ZrN(100)-supported Mg_6 cluster (bare support), unreacted with the surface
functional: r2SCAN+rVV10
remark: this method missed its lab check; a larger cell may hold a lower, longer shape; the program warned about an electronic state
energy change on going from the flat-lying to the heaped or upright form: 1.39 eV